First-principles data

* Cd6ZnMgS3Se5 (space group Cm, #8): HSE06 (remark: doubtful: it includes the strain energy of another functional's geometry) energy of mixing ΔE_mix (reference states: Mg2Cd6S3Se5 and Zn2Cd6S3Se5, both in space group Cm) -0.395 meV/atom